Simulation summary

a-GaZnO (Ga:Zn = 5:1), Ga atom (bonded to 4 O; 3.84 Å from the defect) at an O vacancy (charge +2; the missing O was bonded to 2 Ga and 1 Zn; nearest metals Ga at 2.0 Å, Ga at 2.1 Å, Zn at 2.5 Å, Ga at 3.6 Å and Zn at 3.7 Å) / r2SCAN (remark: not checked against measurements; a learned potential made the glass; without the cell's charged background, about 0.2 eV higher per unit of positive charge; with the core hole its sign may differ) / Ga 1s BE shift (initial state only) vs. mean Ga BE of the defect-free film: 0.37 eV / Ga 1s binding energy shift in the initial-state approximation, relative to the same atom without the defect: 0.21 eV
CH3CH* dissociating to CH3C* + H* on Al/Cu-terminated η2-CuAl(001) (b < c < a) / harmonic transition-state theory on r2SCAN+rVV10//rev-vdW-DF2 (remark: the same calculation in rev-vdW-DF2 missed its lab check on barriers) / base-10 logarithm of the forward reaction rate constant in s⁻¹ at 200 °C: -1.7 / base-10 logarithm of the forward reaction rate constant in s⁻¹ at 300 °C: 1.0 / base-10 logarithm of the forward reaction rate constant in s⁻¹ at 400 °C: 2.8 / 300 °C reverse rate constant per site at unit coverages, log10(k/s⁻¹): 3.5
free-standing (100) slab of nonpolar orthorhombic (Pbcn) Hf0.5Zr0.5O2 with 6 cation layers, indexed on a 4.9 × 5.7 × 5.2 Å cell, Hf and Zr in alternate planes, at -3% biaxial strain, bare / r2SCAN+rVV10 (remark: this method missed its lab check; it may have no barrier to the lower form; only metastable) / percentage change from bulk in the separation of cation layers 1 and 2 (labelled from the surface whose vacuum level is higher): 7.0 % / percentage change from bulk in the separation of cation layers 2 and 3 (labelled from the surface whose vacuum level is higher): -0.4 % / percentage change from bulk in the separation of cation layers 3 and 4 (labelled from the surface whose vacuum level is higher): -0.2 % / percentage change from bulk in the separation of cation layers 4 and 5 (labelled from the surface whose vacuum level is higher): 4.0 % / percentage change from bulk in the separation of cation layers 5 and 6 (labelled from the surface whose vacuum level is higher): -12.2 %
quartz (silica) [P3221], Hf–Hf defect pair (Hf_Si–Hf_Si), in its lowest form at each charge / HSE06 (remark: the supercell may bias an open shell's anisotropy; not checked against measurements) / lowest principal value of the force dipole tensor at defect charge q = -1, Fermi level at the top of the valence band (positive when it dilates the crystal): 4.4 eV / middle principal elastic dipole moment at charge -1, Fermi level at VBM (sign convention: positive expands the crystal): 9.5 eV / most positive principal value of the elastic dipole tensor for charge state -1, Fermi level pinned at the VBM (positive for an expansive defect): 16.1 eV
a-GaZnO (Ga:Zn = 1:1), O atom (neighbours Zn at 1.91 Å (which has 4 O), Zn at 1.95 Å (3 O), Zn at 2.04 Å (4 O), Zn at 2.07 Å (4 O); 2.75 Å from the defect) at an O vacancy with one H 2.2 Å away (charge -1; as H on metal; the missing O was bonded to 2 Ga and 2 Zn; the metals nearest to the vacant site are Ga at 1.4 Å, Ga at 1.6 Å, Zn at 2.1 Å, Zn at 2.6 Å and Zn at 2.7 Å) / r2SCAN ΔSCF (remark: not checked against measurements; a learned potential made the glass; metals trap two of the electrons; without the cell's charged background, about 0.2 eV higher per unit of positive charge) / O 1s chemical shift in binding energy, referenced to the average of all O sites in the defect-free film: -0.71 eV
hexagonal lanthana, Y–Al defect pair (Y_La–Al_La), charge 0, atom: Y with 7 O at 2.20 to 2.77 Å and 1 Al at 3.22 Å, part of the defect / r2SCAN ΔSCF (remark: such values missed their lab check, which had only other elements) / Y 3d binding energy minus that of yttrium substituting for lanthanum in charge state 0: 0.04 eV / initial-state contribution to the Y 3d core-level shift relative to substitutional Y on the La site in charge state 0: 0.01 eV / final-state component of the Y 3d CLS (vs. Y_La with q = 0): 0.03 eV
reaction H2* → 2 H* on Si-terminated tetragonal WSi2(112) precovered with 14.5 Si per nm², 1.24 nm² cell / harmonic transition-state theory on optB88-vdW//rev-vdW-DF2 (remark: the same calculation in rev-vdW-DF2 missed its lab check on clean surfaces' barriers; the surface itself rearranges; the layer rearranges into a lower form than its reference; an adsorbed state may be short-lived; the search may have missed a lower arrangement of the layer) / base-10 logarithm of the forward reaction rate constant in s⁻¹ at 200 °C: 4.1 / base-10 logarithm of the forward reaction rate constant in s⁻¹ at 300 °C: 4.9 / base-10 logarithm of the forward reaction rate constant in s⁻¹ at 400 °C: 5.5
gallium arsenide, vacancy–Si defect pair (v_Ga–Si_Ga), charge -1, spin 1/2, about C1 symmetry, nucleus: Ga with 4 As at 2.45 to 2.48 Å, 2.45 Å from the atom with the most spin / r2SCAN on HSE06 geometries / site spin magnetisation (Voronoi-cell integration): 0.013 electrons